{"formula": "HfMnF6", "sg": "R-3", "case": "(10-10) slab, 8.3 Å slab", "xc": "DFT (r2SCAN)", "ionization potential [eV]": 6.45}
{"formula": "Zn3Cd2SSe4", "sg": "C2", "case": "(100) slab, 4.6 Å slab", "xc": "hybrid DFT (HSE06)", "ionization potential [eV]": 6.53}
{"formula": "In2AlN2As", "sg": "Imm2", "case": "(100) surface, 5.5 Å film", "xc": "hybrid DFT (HSE06)", "ionization potential [eV]": 5.67}
{"formula": "KFrI2", "sg": "R-3m", "case": "(10-10) slab, 9.0 Å slab", "xc": "DFT (r2SCAN)", "ionization potential [eV]": 5.25}